Computed values

[r²SCAN] K2Ca2OsO6 (C2/m, No. 12): hole effective mass along [100] = 2.7 m_0, mh* along b = 15 m_0
[r²SCAN] MnIr2Zn (Fm-3m, No. 225): V/N = 13.6 Å3/atom